DFT results

Within transition-state theory on r2SCAN+rVV10, the reaction O-H* + Si(NCO)4 → O-Si(NCO)3* + HNCO on methylated amorphous SiO2 (a model of SiOCH), with 2.8 Si-CH3 and 1.4 OH per nm² (1.45 nm² cell, gas at 10 Pa) (remark: not checked against measurements; one patch of a glass that a learned potential made; the slab may have a lower form) is found to have a Arrhenius activation energy of desorption of the gaseous product (250 °C) of 0.36 eV, a log10 of the prefactor of desorption of the gaseous product in s⁻¹ (250 °C) of 15.3 and a log10 of the rate constant of desorption of the gaseous product in s⁻¹ (250 °C) of 11.8.
Within transition-state theory on r2SCAN+rVV10, the reaction Ru(tmm)(CO)3 → Ru(tmm)(CO)3* (between the inhibitors; Ru(tmm)(CO)3 = tricarbonyl(trimethylenemethane)ruthenium) at a full inhibitor layer of butylamine (bound by BuNH2 → C4H10N* + ½ H2; 2.5 per nm²) on bare ruthenium(0001) (1.57 nm² supercell, gas pressure 10 Pa) (remark: not checked against measurements; from a constrained structure, not a true saddle; the inhibitors move aside, over an unknown barrier; the top may be a constrained point on the way into the layer; the top may be too high; with estimated vibrations) is found to have a log10 of the prefactor of the reaction from the adsorbed state in s⁻¹ (250 °C) of 12.8.
The reaction C4H11O3Si* + H2 → Si(nBu)(OH)3 + H* at a full inhibitor layer of butyltrihydroxysilane (bound by Si(nBu)(OH)3 + OH* → SiC4H11O3* + H2O; 3.6 per nm²) on amorphous Al2O3 surface bearing 7.2 OH groups per nm² (1.11 nm² supercell, gas pressure 10 Pa) was studied in transition-state theory on optB88-vdW//r2SCAN+rVV10 (remark: r2SCAN+rVV10 missed its lab check on layers' densities and losses; one patch of a glass that a learned potential made; the slab has a lower form), where its Arrhenius activation energy of the reaction from the adsorbed state (250 °C) equals 2.25 eV, its log10 of the rate constant of the reaction from the adsorbed state in s⁻¹ (250 °C) equals -12.8, its log10 of the reverse rate constant in s⁻¹ (250 °C) equals 7.6, its Arrhenius activation energy of desorption of the gaseous product (250 °C) equals 1.39 eV, its log10 of the rate constant of desorption of the gaseous product in s⁻¹ (250 °C) equals 7.1 and its log10 of the reaction probability per collision (250 °C) equals -26.0.
Within transition-state theory on r2SCAN+rVV10, the reaction O-[C3H9Si]* + Hf(OiPr)4 → O-Hf(OiPr)3* + [C3H9Si]OiPr (Hf(OiPr)4 = tetraisopropoxohafnium) at a full inhibitor layer of (dimethylamino)trimethylsilane (bound by SiMe3(NMe2) + H* → SiC3H9* + C2H7N; 2.5 per nm²), less one molecule per cell, on amorphous HfO2 surface bearing 6.7 OH groups per nm² (1.19 nm² supercell, gas pressure 10 Pa) (remark: not checked against measurements; an upper limit; one patch of a glass that a learned potential made; with estimated vibrations) is found to have a log10 of the reaction probability per collision (250 °C) of 0.0.
Within optB88-vdW//r2SCAN+rVV10, the reaction MoCl5 → MoCl4* + Cl* at a full inhibitor layer of butanethiol (bound by BuSH → C4H9S* + ½ H2; 5.9 per nm²) on bare Cu(100) (1.01 nm² cell) (remark: not checked against measurements; a product has no bond to the surface, and might desorb) is found to have a reaction energy (from the separated reactants to the adsorbed products) of -0.68 eV.
Within transition-state theory on optB88-vdW//r2SCAN+rVV10, the reaction Ru(dmbd)(CO)3 → C9H9O3Ru* + H* (by C-H scission; Ru(dmbd)(CO)3 = tricarbonyl(2,3-dimethylbutadiene)ruthenium) on adsorbate-free (010) face of NiSi (Miller indices referred to the Pnma cell with b shortest) (1.13 nm² supercell, gas pressure 10 Pa) (remark: r2SCAN+rVV10 missed its lab check on sticking probabilities; a lower path may exist; a lower, reacted state exists; includes a rearrangement of the surface; the slab has a lower form) is found to have a Arrhenius activation energy of the reaction from the adsorbed state (250 °C) of 1.20 eV and a log10 of the rate constant of the reaction from the adsorbed state in s⁻¹ (250 °C) of 2.9.
Within transition-state theory on optB88-vdW//r2SCAN+rVV10, Mo(CO)6 adsorbed on a full inhibitor layer of 1-hexyne (bound by BuCCH → C6H9* + ½ H2; 5.6 per nm²) on pristine (100) surface of TiN (simulation cell cross-section 1.78 nm²) (remark: not checked against measurements; its electronic state is in doubt; with estimated vibrations) is found to have a log10 of the rate constant of molecular desorption in s⁻¹ (150 °C) of 12.4.
Within optB88-vdW//r2SCAN+rVV10, the reaction MoO2Cl2 → MoO2Cl* + Cl* on Mo(110) with a (2×1) overlayer of 0.5 ML O in threefold hollow sites (simulation cell cross-section 1.12 nm²) (remark: r2SCAN+rVV10 missed its lab check on barriers; a lower path may exist; its electronic state is in doubt; other bonds change too; the path was followed in a higher electronic state) is found to have a transition-state energy (relative to the separated reactants) of -1.81 eV.
The reaction SiH3(NiPr2) → SiH3* + NiPr2* (SiH3(NiPr2) = (diisopropylamino)silane) at a full inhibitor layer of butanethiol (bound by BuSH → C4H9S* + ½ H2; 6.1 per nm²) on bare tungsten(110) (simulation cell cross-section 1.48 nm²) was studied in r2SCAN+rVV10 (remark: not checked against measurements; from a constrained structure, not a true saddle; the inhibitors move aside, over an unknown barrier), where its transition-state energy (relative to the separated reactants) equals 6.45 eV, its activation barrier (from the adsorbed state) equals 6.82 eV and its shift of the transition-state energy by the inhibitor (inhibited less uninhibited surface, each at its best site) equals 9.59 eV.
Within r2SCAN+rVV10, the reaction Si-H* + RuO4 → Si-(RuO4·H)* on (2×1)-reconstructed Si0.5Ge0.5(100) with each dimer atom capped by one H (simulation cell cross-section 1.22 nm²) (remark: one random arrangement of the alloy) is found to have a H-O distance at the transition state (a bond that the reaction forms) of 2.21 Å, a O-Si distance at the transition state (a bond that the reaction forms) of 2.21 Å, a Si-H distance at the transition state (a bond that the reaction breaks) of 1.50 Å, a lower bound on the transition state's imaginary frequency of 109 cm-1 and a zero-point correction to the transition-state energy (relative to the separated reactants) of -0.02 eV.
Within HSE06-D3(BJ)//r2SCAN+rVV10, the reaction Ru(C5H5)(CO)2* + H2 → RuH(CO)2* + CpH on β-Si3N4(0001) with 6.0 OH and 6.0 NH per nm², carrying the product of O-H* + RuCpEt(CO)2 → O-Ru(C5H5)(CO)2* + C2H6 (simulation cell cross-section 1.50 nm²) (remark: not checked against measurements; a lower path may exist; the slab has a lower form) is found to have an activation barrier (from the adsorbed state) of 2.05 eV and a transition-state energy (relative to the separated reactants) of 1.95 eV.
Within transition-state theory on HSE06-D3(BJ)//r2SCAN+rVV10, tricarbonyl(2,3-dimethylbutadiene)ruthenium adsorbed on a-Si2N2O (NH2: 1.7 nm⁻², OH: 3.4 nm⁻², NH: 3.4 nm⁻²) (1.18 nm² supercell, gas pressure 10 Pa) (remark: not checked against measurements; one patch of a glass that a learned potential made; the slab has a lower form) is found to have a log10 of the equilibrium fractional coverage by the intact molecule, ignoring reactions (250 °C) of -7.1.